First-principles data

In6Se5S (#8) by r2SCAN+rVV10 => reciprocal of the direction-averaged inverse hole effective mass 0.231 m_0
trigonal BaSi2 (P-3m1), (11-20) surface, 4.0 Å film by GGA-PBEsol => mean nearest-neighbour (NN) spacing 2.693 angstrom, extent of the slab's atomic coordinates along the surface normal 2.323 angstrom, minimum distance between any two atoms 2.282 angstrom
Ag2Ga2TeSe3 (Fmm2), Pb substituting for Ga, 1 in 8 by r²SCAN => unit cell dimension a 8.188 angstrom, length of lattice vector b 8.210 angstrom, lattice constant c 12.74 angstrom, ⟨d⟩ from the doped site to its 4 NNs 2.973 angstrom, relative variation of the volume per atom 2.189 %
HfNbC2 (Pmmn) by GGA-PBE => unit cell dimension a 3.220 angstrom, length of lattice vector b 4.570 angstrom, lattice constant c 6.454 angstrom
bcc Fe (Im-3m), (001) surface, 7.0 Å film by GGA-PBEsol => density of states N(E) averaged over approximately EF ± 0.2 eV 1.229 states/eV per atom, largest local spin magnetic moment μ_spin 2.876 μ_B
GaInAlAs3 (#9) by MACE-MPA-0 (machine-learned potential) => compression modulus 62 GPa
(11-20) PdPtRb4C4 surface (#164), slab thickness = 10.7 Å by revPBE (remark: doubtful: it includes the strain energy of another functional's geometry) => surface energy σ 0.33 J m-2
ordered Sn0.375Si0.625 (#6) by MACE-MPA-0 (machine-learned potential) => Hill shear modulus 26.92 GPa, VRH-averaged elastic modulus E 71.43 GPa
Zr3GeO8 (I-42m), neutral Ge-on-Zr antisite (8-fold site), 24-atom cell, from the pure elements by SevenNet-0 (machine-learned potential) => defect formation energy 7.56 eV
CSi3 (R3m), (11-20) surface, 6.6 Å film by GGA-PBEsol => WF 4.81 eV
Ag3CuO2 (#166) by GGA-PBE => volume 17.2 Å3/atom
(100) WTaSi4 surface (#65), slab thickness = 9.1 Å by GGA-PBEsol => WF 4.32 eV
PdSe (#194) by GGA-PBE (remark: doubtful: it includes the strain energy of another functional's geometry) => heat of formation -0.22 eV/atom
Sn2CuAu (#164) by LDA => density of states N(E) averaged over approximately EF ± 0.2 eV 0.339 states/eV per atom, mean magnitude of the group velocity on the Fermi surface 11.41 10⁵ m/s
(100) alpha-cristobalite GeO2 surface (#92), slab thickness = 5.0 Å by GGA-PBE => E_vac − E_VBM 8.42 eV
SiAl2 (P-3m1), (10-10) surface, 22.2 Å film by LDA (VWN) (remark: doubtful: it includes the strain energy of another functional's geometry) => surface energy σ 1.00 J m-2
AlGaInP3 (#156) by GGA-PBEsol => electron band mass 0.11 m_0
(110) zincblende AlSb surface, slab thickness = 13.1 Å by LAK => electron affinity χ 3.81 eV; vs lab value: electron affinity 3.65 eV (single crystal, (110) face, photoelectric threshold minus gap)
ordered ZnTe0.25S0.25Se0.5 (#8) by PBEsol0 => calculated electronic band gap 2.46 eV
(11-20) ordered In0.8Al0.2P0.2As0.8 surface (#160), slab thickness = 6.4 Å by r²SCAN => E_vac − E_VBM 5.31 eV
ordered PdSe1.25S0.75 (#146) by PET-OMAD-S (machine-learned potential) (remark: doubtful: the cell and its end members may not have kept one structure) => PdSe2–PdS2 mixing energy (Pa-3 endmembers as reference) 17.20 meV per atom
(001) PtMo surface (#51), slab thickness = 9.8 Å by GGA-PBE => density of states N(E) averaged over approximately EF ± 0.2 eV 0.938 states/eV per atom
Nb4CN3 (#35) by LDA (remark: doubtful: the average over energy may be far from the value at the Fermi level itself, and can even change the other way) => density of states N(E) averaged over approximately EF ± 0.4 eV 0.340 states/eV per atom
ordered Mg0.5Zn0.5Al2S4 (#216) by GGA-PBEsol (remark: doubtful) => reciprocal of the direction-averaged inverse hole effective mass 0.694 m_0